First-principles data

1. GaN, layered hexagonal, buckling suppressed by constraint, cation-site dopants Be (16.7%) and Zr (16.7%), unstressed, disorder represented by a single Ga32Be8Zr8N48 quasirandom cell: r2SCAN+rVV10 Bader charge of Ga (average) 1.67 e, Bader charge of Be (average) 1.74 e, Bader charge of Zr (average) 2.31 e, Bader charge of N (average) -1.79 e
2. a-In–Ga–Zn–O with cation ratio In:Ga:Zn = 1:4:1, O atom (bonded to 1 In, 1 Ga and 1 Zn; 3.44 Å from the defect) at an O vacancy with one H 2.0 Å away (charge -1; as H on metal; the missing O was bonded to 1 In and 2 Ga; the metals nearest to the vacant site are Ga at 1.5 Å, In at 1.6 Å, Ga at 2.3 Å, Ga at 3.3 Å and Zn at 3.6 Å): r2SCAN meta-GGA (remark: such values missed their lab check; a learned potential made the glass; metals trap two of the electrons, and in HSE06 such forms are almost never as stable as charge +1) C_Q(¹⁷O) 3.96 MHz, electric-field-gradient (EFG) asymmetry η 0.53
3. HN(CH3)2 adsorbed on Al/Cu-terminated θ-CuAl2(101): detailed balance with unit sticking on r2SCAN+rVV10//rev-vdW-DF2 (remark: the same calculation in rev-vdW-DF2 missed its lab check on binding energies) common logarithm of the desorption rate coefficient k_des in s⁻¹ at 200 °C 3.1, common logarithm of the desorption rate coefficient k_des in s⁻¹ at 300 °C 5.4, common logarithm of the desorption rate coefficient k_des in s⁻¹ at 400 °C 7.0
4. a-Al2O3-coated a-InGaZnO4, O atom (bonded to 1 Ga at 1.89 Å and 2 In at 2.06 to 2.12 Å; 4.4 Å from the defect's centre; 4.4 Å into the amorphous InGaZnO4 from the interface) at C on O's site with added H (charge +5; 2.7 Å into the amorphous InGaZnO4 from the interface) in a stack: r2SCAN ΔSCF on HSE06 geometries (remark: atoms' shifts narrowly missed their lab check; one small model of the interface; includes a wider rearrangement of the stack; atoms move off their sites) XPS binding-energy shift of O 1s from the same atom's defect-free value 0.84 eV